Computed values

We ran PBE on a sheet of W2MoS6 (-0.5% biaxial strain in its plane) and found that its conduction band minimum below the vacuum level is 4.0 eV.

We ran PBEsol on a sheet of GeSe (+1.5% biaxial strain in its plane) and found that its conduction band minimum below the vacuum level is 3.5 eV.

When a 2D sheet of WO₂ is calculated with r²SCAN, the conduction band minimum below the vacuum level is 5.2 eV.

When a 2D sheet of ordered Sn₀.₅Ge₀.₅Bi₂Te₄ (uniaxial strain ε_yy = +0.75%, y in-plane and ⊥ shortest lattice vector) is calculated with HSE06@PBE, the conduction band minimum below the vacuum level is 4.2 eV.

When a sheet of Hf2TiS6 (-0.5% biaxial strain in its plane) is calculated with vdW-DF, the conduction band minimum below the vacuum level is 5.7 eV.

We ran PBEsol on a 2D sheet of CdMnCl₄ (isotropic in-plane strain of +2.4%) and found that its conduction band minimum below the vacuum level is 4.4 eV.

We ran LDA on a 2D sheet of CdI₂ (isotropic in-plane strain of +3%) and found that its conduction band minimum below the vacuum level is 4.1 eV.

When a sheet of GaSe is calculated with r²SCAN, the conduction band minimum below the vacuum level is 3.6 eV.

When a 2D sheet of SnSe (at the lattice parameters of GeSe) is calculated with HSE06@PBE, the conduction band minimum below the vacuum level is 3.0 eV.

We ran r²SCAN+D3(BJ) on a sheet of InGaSe2 (remark: doubtful) and found that its conduction band minimum below the vacuum level is 4.0 eV.

We ran PBE on a 2D sheet of HfSeO (isotropic in-plane strain of +2%) (remark: doubtful) and found that its conduction band minimum below the vacuum level is 2.4 eV.

We ran PBE on a 2D sheet of AuCuO₄Cl₂ and found that its conduction band minimum below the vacuum level is 6.0 eV.

When a sheet of GaP is calculated with PBE, the conduction band minimum below the vacuum level is 4.1 eV.

When a 2D sheet of CuCl₂ (+3% in-plane uniaxial strain perpendicular to the shortest lattice vector, other dimensions fixed) is calculated with PBE (remark: doubtful), the conduction band minimum below the vacuum level is 6.4 eV.

We ran HSE06@PBE on a 2D sheet of Bi₂Te₂Se (isotropic in-plane strain of +1%) and found that its conduction band minimum below the vacuum level is 4.5 eV.

We ran r²SCAN on a 2D sheet of PbO (at the lattice parameters of SnO) and found that its conduction band minimum below the vacuum level is 1.5 eV.

We ran PBE+D2 on a 2D sheet of Al₆Se₅S and found that its conduction band minimum below the vacuum level is 3.9 eV.

We ran LDA on a 2D sheet of ordered MoS₀.₅Se₁.₅ (isotropic in-plane strain of +1.6%) (remark: doubtful) and found that its conduction band minimum below the vacuum level is 4.6 eV.

When a 2D sheet of ordered In₀.₅Ga₀.₅S₀.₅Se₀.₅ (isotropic in-plane strain of +1.5%) is calculated with PBE (remark: doubtful), the conduction band minimum below the vacuum level is 4.9 eV.

When a 2D sheet of Ti₂N₂FBr (isotropic in-plane strain of +1%) is calculated with PBEsol (remark: doubtful), the conduction band minimum below the vacuum level is 6.1 eV.

We ran r²SCAN on a 2D sheet of AgSbBr₄ and found that its conduction band minimum below the vacuum level is 4.6 eV.

We ran r²SCAN+D3(BJ) on a 2D sheet of ordered In₀.₇₅Ga₀.₂₅S (remark: doubtful) and found that its conduction band minimum below the vacuum level is 4.6 eV.

When a 2D sheet of GeSSe (at the lattice parameters of SnSSe) is calculated with PBEsol (remark: doubtful), the conduction band minimum below the vacuum level is 6.2 eV.

When a 2D sheet of ZrSSe is calculated with HSE06@PBE, the conduction band minimum below the vacuum level is 4.9 eV.